Calculated properties

Task: estimate the PBE result for nickel manganese fluoride (NiMnF₆) (space group R3̄, No. 148).
Answer: formation energy -2.11 eV/atom

Task: estimate the r²SCAN result for Mg2Be2ZrN4 (space group R-3m).
Answer: formation energy -1.33 eV/atom